First-principles data

formula	space group	system	method	remark	result
copper germanide (Cu3Ge)	Pm-3m, cubic	(311)-oriented surface, 11.0 Å thick film	PET-OMat-S (machine-learned potential)	-	surface energy 1.13 J m-2
MgSc2Hf	R-3m, rhombohedral	-	SevenNet-0 (machine-learned potential)	-	average volume per atom 24.0 Å³/atom
SnGeTe3	-	point defect In(Ge) in a sheet, site fraction 1/6	HSE06	-	E_vac − EF 5.03 eV
Ti3VO8	Immm, orthorhombic	-	SevenNet-l3i5 (machine-learned potential)	-	average volume per atom 10.6 Å³/atom
sodium permanganate (NaMnO4)	P2_1/c, monoclinic	point defect Re(Mn), site fraction 1/4	PBEsol	-	energy of substitution -2.12 eV
VW2CN2	P-6m2, hexagonal	-	PBEsol+DMFT	-	max. long-lived d moment (PM state) 0.152 Bohr magnetons; maximum short-time (τ = 0) d-shell moment 1.708 Bohr magnetons
Pb3S2Te	C2/c, monoclinic	-	PBEsol	doubtful	conduction-band effective mass 0.13 mₑ
V2MoWO10	P-4, tetragonal	-	r²SCAN	-	net magnetic moment μ 0.14 μB per atom
barium indate (Ba2In2O5)	C2/m, monoclinic	-	PBEsol	-	bulk modulus K 78 GPa
InAl2BP4	R3m, rhombohedral	-	r²SCAN	-	cell parameter a 3.788 angstrom; unit-cell edge length c 37.85 angstrom
TiCoNiCu	-	(110) film, about 8 Å thick	PBEsol	-	calculated energy gap 0.00 eV
SrRh2Sn2	Cmme, orthorhombic	point defect Sb(Sn) (5-fold site), site fraction 1/12	HSEsol	-	density of states within about 0.4 eV of the Fermi energy 0.455 states/eV per atom
SrVCoP2	I-4m2, tetragonal	-	MACE-MPA-0 (machine-learned potential)	-	GH 31.43 GPa; isotropic Young's modulus in the Voigt–Reuss–Hill (VRH) scheme 81.98 GPa; elastic stiffness coefficient c11 127.9 GPa; elastic stiffness coefficient c12 46.45 GPa; elastic stiffness coefficient c13 50.28 GPa; elastic stiffness coefficient c33 86.86 GPa
Ti4Cu3Al	P4mm, tetragonal	point defect Mo(Ti) (site 2 of 4), site fraction 1/16	HSE06	-	energy of substitution 1.14 eV
Ca3Mg2Al	P2/m, monoclinic	point defect Mg(Al) (q = 0), 48-atom cell, chemical potentials of the pure elements	HSE06	doubtful: it includes the strain energy of another functional's geometry	formation energy E_f 0.25 eV
Y6ZnSe5	C2/m, monoclinic	point defect Zn(i) (q = 0), supercell of 36 atoms	BEEF-vdW	-	density of states within about 0.4 eV of the Fermi energy 0.417 states/eV per atom
SrRuP(100) surface	P4/nmm, tetragonal	8.0 Å thick film	r2SCAN+SOC	-	E_vac − EF 3.44 eV
WPd6Zn	P4/mmm	-	r2SCAN+SOC	-	density of states within about 0.4 eV of the Fermi energy 0.427 states/eV per atom
LiSnBr3(010) surface	P2_1/m, monoclinic	6.5 Å thick film	HISS	-	valence band maximum below the vacuum level 6.69 eV
In2Al4As3Sb3	P1, triclinic	point defect Sn(As) (next to 3 Al and 1 In), site fraction 1/6	SevenNet-0 (machine-learned potential)	-	energy of substitution 1.06 eV
Fe3N2	Pnma, orthorhombic	-	AM05	doubtful: it includes the strain energy of another functional's geometry	enthalpy of formation -0.06 eV per atom
PdNiGe(10-10) surface	P-62m, hexagonal	21.5 Å thick film	HSE06	-	E_vac − EF 4.61 eV
FrNa2SbS4(100) surface	I-42m, tetragonal	7.3 Å thick film	HSE06	-	valence band maximum below the vacuum level 6.39 eV
AgZn2TlS4	I-42m	-	HSE06	-	conduction-band effective mass 0.16 mₑ
Ga6AlAs5Sb2	I-4m2, tetragonal	point defect As(Sb) (q = 0), 28-atom cell, chemical potentials of the pure elements	PBEsol	-	formation energy E_f -0.61 eV
MnAlSi(001) surface	P4/nmm, tetragonal	5.7 Å thick film	v2-sregTM	-	calculated energy gap 0.00 eV
SrAgCu	I-4m2, tetragonal	point defect Pt(Cu), site fraction 1/10	r²SCAN	-	energy of substitution -1.44 eV
Sc2Mn3Ge	P6_3/mmc, hexagonal	-	r²SCAN	doubtful: it includes the strain energy of another functional's geometry	enthalpy of formation -0.12 eV per atom
ZrWSi	-	(001) thin film, ~8 Å thick, indexed on the ordered crystal's axes, outermost Zr replaced by Ta	r²SCAN	-	E_vac − EF 4.75 eV
TaSn2S3Se3	P3m1	Br substituting for Se (site 1 of 3), 16.7% Br	r2SCAN+rVV10	-	density of states within about 0.4 eV of the Fermi energy 0.315 states/eV per atom
SrH2O2	Pnma, orthorhombic	point defect K(Sr), site fraction 1/8	LDA	doubtful: it includes the strain energy of another functional's geometry	energy of substitution 5.21 eV
CoAlSi	P21/m	neutral Co-on-Si antisite, 36-atom cell, from the pure elements	PBEsol	-	formation energy E_f 1.11 eV